First-principles data

When Sc8C3O3N in R-3m is calculated with r2SCAN, the Re(ε) at 633 nm is 6.9 and the Im(ε) at 633 nm is 5.7.